Calculated properties

SrTaNO$_2$ in I4cm, #108 was studied in HSE06, where its C33 equals 170.4 GPa, its C44 equals 112.7 GPa, its maximum phonon frequency at Γ (simulation cell) equals 955.5 cm-1, its Poisson's ratio (Voigt–Reuss–Hill average) equals 0.207, its longitudinal wave speed c$_L$ in a polycrystal equals 5.920 km/s and its transverse acoustic velocity v$_T$ in polycrystalline form equals 3.599 km/s.

Within r²SCAN+D3(BJ), Nb$_2$ZnCl$_6$ in C2/m, #12 (remark: without LO-TO splitting) is found to have a maximum zone-center phonon frequency (no LO-TO splitting) of 349 cm-1.